Simulation summary

According to HSE06+BSE, I2 Yb1 (#58) (+3.6% shear strain between [001] and [100]) has a median photon energy hν for optical transitions of 6.027 eV.
According to rev-vdW-DF2, MgIn2SnO6 (P-3m1) (on the lattice of MgGa2SnO6) has a median photon energy hν for optical transitions of 6.571 eV.
At the TASK level, Ca2 Ge1 O6 Ti1 (#87) shows a median photon energy hν for optical transitions of 9.053 eV.
At the HSE06+BSE level, Al1 Lu1 Se4 Zn1 (#82) shows a median photon energy hν for optical transitions of 5.498 eV.
According to PBEsol, Au1 Ca2 I1 O2 (#166) (+0.75% biaxial strain in the (10-10) plane) has a median photon energy hν for optical transitions of 6.270 eV, a strain energy of 0.623 meV/atom and an avg. in-plane stress (+ = tension) of 0.746 GPa.
At the rev-vdW-DF2 level, InSeCl (Pmmn) shows a median photon energy hν for optical transitions of 4.518 eV.
At the PBEsol level, 2H-YCuO2 (#194) (-4.5% biaxial strain in the (0001) plane) shows a median photon energy hν for optical transitions of 6.201 eV, a strain energy of 41.06 meV/atom and an avg. in-plane stress (+ = tension) of -10.00 GPa.
According to r²SCAN, Cd3Ga3Si2SbO14 (P321) has a median photon energy hν for optical transitions of 10.45 eV.
According to LAK, Ga2 O6 Pt1 Sr1 (#148) has a median photon energy hν for optical transitions of 7.688 eV.
According to r²SCAN, Ge1 K1 Rh1 S4 (#74) (on the lattice of AgRhGeS4) has a median photon energy hν for optical transitions of 4.608 eV.
At the PBEsol level, Rb2GeBr3Cl2I (Cm) (Cm order with 60% unlike pairs) shows a median photon energy hν for optical transitions of 6.527 eV.
According to PBEsol, C3 In1 Lu1 N6 (#146) has a median photon energy hν for optical transitions of 6.359 eV and a hole eff. mass (directional harmonic avg.) of 1.481 m0.
According to PBEsol, F4 O2 Rb2 Te1 (#87) has a median photon energy hν for optical transitions of 10.99 eV.
At the r²SCAN level, Au1 Ga2 P1 Se2 (#119) (on the lattice of AgGa2PSe2) shows a median photon energy hν for optical transitions of 3.829 eV.
At the r²SCAN level, CuCd2InS4 (Cm) shows a median photon energy hν for optical transitions of 4.978 eV.
According to PBEsol, Ruddlesden-Popper Ba2ZrO4 (#139) has a median photon energy hν for optical transitions of 8.079 eV.
At the HSE06+D3 level, α-CO (P213) (-3.6% uniaxial strain along [001], other dimensions held) shows a median photon energy hν for optical transitions of 12.63 eV, a strain energy of 2.021 meV/atom and a uniaxial normal stress (compression negative) of -0.160 GPa.
According to mBJ, CaMg3Ge8O20 (Pm) has a median photon energy hν for optical transitions of 12.72 eV.
According to r²SCAN, Ba2 O6 Se1 Zn1 (#225) has a median photon energy hν for optical transitions of 7.609 eV.
According to PBEsol, Cu2SO3 (P21/c) (+1.6% biaxial strain in the (010) plane, other dimensions held) has a median photon energy hν for optical transitions of 5.365 eV, a strain energy of 2.408 meV/atom and an avg. in-plane stress (+ = tension) of 2.595 GPa.
According to HSE06+BSE, BNH5Br (Cmc21) has a median photon energy hν for optical transitions of 8.376 eV.
At the r²SCAN level, Ag1 Cl1 H2 O1 (#51) (+1% biaxial strain in the (001) plane) shows a median photon energy hν for optical transitions of 9.241 eV, a strain energy of 0.143 meV/atom and an avg. in-plane stress (+ = tension) of 0.274 GPa.
At the SOGGA11 level, Cu1 Li2 P1 S4 (#121) shows a median photon energy hν for optical transitions of 5.918 eV.
According to PBEsol, Cs2MgCdAg2S4 (C222) has a median photon energy hν for optical transitions of 5.577 eV.